Calculated properties

Compound, Case, Functional, Mean length of its O-Si bonds to the surface (before the kick) [Å], net atomic charge from Bader analysis of the O atom about to be kicked [e], Average Bader charge on the bonded Si neighbours prior to recoil [e]
α-cristobalite SiO₂(101) surface with 4.9 Cl atoms per nm², "recoil ejection of O from the surface, oxygen at a depth of 1.87 Å from the slab's highest atom, attached through 2 O–Si bonds, recoiling perpendicularly outward, 0 K, 1.63 nm² cell", r2SCAN, 1.61, -1.61, 3.21